- CaLu2Rh2GeSi2(010) slab in Cmcm: DFT-r2SCAN surface energy γ 0.72 J/m2
- TlPbSbO6(10-11) slab in P312: DFT-r2SCAN surface energy γ 0.87 J/m2
- CaTiN2(010) slab in Pmc2_1: DFT-PBEsol surface energy γ 0.92 J/m2
- Ba4Mn3Hf(PO4)8 in C2/m, (401) surface: r2SCAN+U (remark: may be polar) surface energy γ 0.89 J/m2
- Ag2GeTeS2(121) slab in Imm2: r2SCAN+rVV10 surface energy γ 0.45 J/m2
- Ti2Co2SnTe in I-42d, (100) surface, no spin: DFT-r2SCAN (remark: may be polar) surface energy γ 2.05 J/m2
- Rh4Ga2Al3(001) slab in I4/mmm: DFT-r2SCAN surface energy γ 0.92 J/m2
- AgInSnSe2S2(121) slab in Imma: DFT-r2SCAN (remark: perhaps lowered by a distortion) surface energy γ 0.40 J/m2